Calculated properties

Within r²SCAN, the 12 non-hydroxyl O atoms (those within 4 Å of the defect) at interstitial H (charge -1; as a hydroxyl; nearest metals Ga at 2.5 Å, In at 2.7 Å, In at 2.9 Å, In at 2.9 Å and In at 3.0 Å) in amorphous In-Ga-Zn-O (In:Ga:Zn = 3:2:1) (remark: not checked against measurements; a learned potential made the glass; it may ionize in a larger cell; metals trap two of the electrons, and in HSE06 such forms are almost never as stable as charge +1; includes a lasting rearrangement of the glass; without the cell's charged background, about 0.2 eV higher per unit of positive charge) is found to have an average initial-state O 1s core-level binding energy shift relative to the same atoms in the defect-free structure of -0.10 eV.
Within r²SCAN, the 11 O atoms (those within 4 Å of the defect) at an O vacancy (charge +2; the missing O was bonded to 2 Ga and 1 Zn; nearest metals Ga at 1.7 Å, Ga at 2.3 Å, Zn at 2.5 Å, Ga at 3.4 Å and Zn at 3.7 Å) in amorphous In-Ga-Zn-O (In:Ga:Zn = 2:3:1) (remark: not checked against measurements; a learned potential made the glass; includes a lasting rearrangement of the glass; without the cell's charged background, about 0.2 eV higher per unit of positive charge) is found to have an average initial-state O 1s core-level binding energy shift relative to the same atoms in the defect-free structure of -0.07 eV.